Formula  Space group  Theory  Remark  Formation energy [eV/atom]
monoclinic HfZr2Se6  #12  LDA  doubtful: it includes the strain energy of another functional's geometry  -1.34